DFT results

decomposition of adsorbed SiH2CH2CHCH2 to adsorbed CH2CHCH2 and adsorbed SiH2 on Ni/Si-terminated NiSi(111) by r2SCAN+rVV10//rev-vdW-DF2 (remark: not checked against measurements) -> energy change of the surface reaction, each species adsorbed on its own -0.61 eV
amorphous HfO2 with a surface OH concentration of 6.7 per nm², reaction O-H* + Ti(OiPr)4 → O-Ti(OiPr)3* + iPrOH (first ligand exchange), surface supercell of 1.19 nm² by transition-state theory on r2SCAN+rVV10 (remark: this method missed its lab check on barriers; crowded by its periodic images; one patch of a glass that a learned potential made; the products lie above the transition state) -> log10 k (s⁻¹) for barrier crossing from the adsorbed state, 100 °C 7.1, log10 k (s⁻¹) for barrier crossing from the adsorbed state, 200 °C 8.2, log10 k (s⁻¹) for barrier crossing from the adsorbed state, 300 °C 8.9, log10 k (s⁻¹) for barrier crossing from the adsorbed state, 400 °C 9.4